Calculated properties

Calculations on YTb$_{2}$Tl$_{3}$S$_{6}$ [C2/m] with r2SCAN+rVV10 yield an out-of-plane (⊥ ab) electron effective mass m* of 0.78 m0, a b-axis electron effective mass of 1.2 m0 and a m$_{e}$* along a of 1.3 m0.
With r2SCAN+rVV10, we obtain for Tl$_{2}$TeI$_{8}$ [C2/m] a d$_{NN}$(I–I) of 2.85 angstrom, a d$_{NN}$(Te–I) of 2.96 angstrom and a d$_{NN}$(Tl–I) of 3.07 angstrom.